First-principles data

ωB97M-V/SMD//B3LYP-D4 with no outer waters run on [Fe(C5H7O2)2(H2O)2]⁺(aq), octahedral, sextet, ligand bound by 4 carbonyl O; ligand, in any protonation state: acetylacetonate finished: lowest Wiberg bond order from Fe to the ligand's carbonyl O = 0.30, highest Wiberg bond order from Fe to the ligand's carbonyl O = 0.36, smallest Wiberg bond order among the Fe–OH2 bonds = 0.17, max. WBI(Fe–OH2) = 0.18